Calculated properties

Calculations on the gas-phase reaction Te(SiMe3)2 → Te(SiMe3) + SiMe3 with PBE0-D3(BJ) yield a Te-Si distance to the leaving ligand in the reactant of 2.511 Å, a total Wiberg-Mayer bond order to the leaving ligand of 0.95, a relaxed force constant of the bond that breaks of 154 N/m, a Bader charge on the leaving ligand in the reactant of 0.50 e and an electronic dissociation energy to unrelaxed fragments of 313 kJ/mol.